crystal	space group	case	method	remark	result
tin carbide	No. 156	nitrogen-on-carbon substitution (N(C)) (site 1 of 5), x_N = 6.67%	PBE	doubtful: the moment doesn't fit the electron count, so bands are partly filled on this k-mesh	calculated widest gap near the Fermi level 0.286 eV; calculated gap between filled and empty levels 0.000 eV
alpha-strontium disilicide	-	(001) slab, slab thickness = 9.7 Å	r2SCAN	-	surface energy 0.94 J/m²
CoFe	No. 12	(100) slab, slab thickness = 12.7 Å	PBE	-	magnetic moment 2.26 μB per atom
ZrSiC2	No. 160	(11-20) slab, slab thickness = 9.9 Å	PBEsol	-	electron affinity 2.88 eV
lanthanum dititanate	No. 36	gallium-on-titanium substitution (Ga(Ti)) (site 2 of 2), substituted fraction x = 1/8	PBEsol	-	lattice constant a 3.908 Å; lattice constant b 25.36 Å; lattice constant c 5.518 Å; mean distance from the doped site to its 5 nearest neighbours 1.963 Å; change in volume per atom -0.058 %
Cs6TeSF2	Fm-3m	-	PBEsol	-	formation energy -1.67 eV per atom
Na3LiAgCl3Br2	Imm2	(100) surface, 7.9 Å film	PBE+D3(BJ)	-	electron affinity 3.11 eV
copper zinc tin sulfide	No. 82	neutral tin vacancy defect (Vac(Sn)), 32-atom cell, μi = μi(pure element)	PBEsol	-	formation energy 3.26 eV
quaternary Heusler VFeCoAl	-	(110) slab, slab thickness = 8.0 Å	r2SCAN	doubtful	magnetic moment 0.28 μB per atom
Hg4Zn4Se3STe4	No. 6	-	PBE	-	mean distance from S to its 4 nearest neighbours 2.499 Å; mean distance from Se to its 4 nearest neighbours 2.616 Å
zinc germanium nitride	No. 156	neutral interstitial nitrogen (N(i)), supercell size: 36 atoms	PBEsol	doubtful	net spin moment of the cell 0.121 μB; largest spin moment on one atom 0.007 μB
Ni2CuSn	Ama2	(100) surface, 4.2 Å film	PBEsol	-	mean distance to the nearest neighbour 2.481 Å; distance between the film's outermost nuclei 2.609 Å; shortest distance between two atoms 2.391 Å